WC gives the ordered W₀.₄Mo₀.₆(100) surface (No. 12) (film thickness 12.9 Å) (remark: doubtful: it includes the strain energy of another functional's geometry) a surface energy of 3.31 J/m².